Calculated properties

Formula; Space group; Case; Theory; Remark; Highest Γ-point phonon frequency [cm⁻¹]
tetragonal silver tetrachloroaluminate (AgAlCl₄); I4̄, tetragonal; -; SG4; without LO-TO splitting; 475
monoclinic Mg₂ZrO₄; C2/m, monoclinic; -; DFT (LDA); without LO-TO splitting; 724
cubic Hf₄C; Pm3̄m, cubic; -; hybrid DFT (HSE06); without LO-TO splitting; 507
rhombohedral Ba₂IrCu; R3m, rhombohedral; at 0.5 GPa; DFT (r2SCAN); without LO-TO splitting; 189
CdHgO2; I-42d; -; DFT-PBEsol; without LO-TO splitting; 445
rhombohedral Mg₅S₂Se₂Te; R3m, rhombohedral; -; DFT-PBEsol; without LO-TO splitting; 383
monoclinic SnGeSe₄; C2/m, monoclinic; -1.5% biaxial strain in the (100) plane; PET-OMAD-S+D3(BJ) (machine-learned potential); without LO-TO splitting; 259
L12 trinickel aluminide; -; -0.8% biaxial strain in the (001) plane; EAM (force field); without LO-TO splitting; 378
CaPd2; Imma; -; DFT (r2SCAN); without LO-TO splitting; 211
SrCa2F6; P-31m; -; PET-MAD-S 1.6+D3(BJ) (machine-learned potential); without LO-TO splitting; 404
trigonal calcium perrhenate (CaRe₂O₈); P3̄m1, trigonal; -; rVV10; without LO-TO splitting; 980
trigonal CdGa₂SiO₆; P3̄m1, trigonal; -; rVV10; without LO-TO splitting; 780